{"compound": "BaCa2Sn", "space_group": "Cmcm", "system": "(001) surface plane, 18.0 Å slab", "method": "HSE06", "calculated bandgap [eV]": 0.00}
{"compound": "Zr4CoGa", "space_group": "P4/mcc", "system": "(101) surface, 4.1 Å film", "method": "vdW-DF-C09", "electronic DOS in a window of about ±0.2 eV centered on the Fermi energy [states/eV per atom]": 1.224}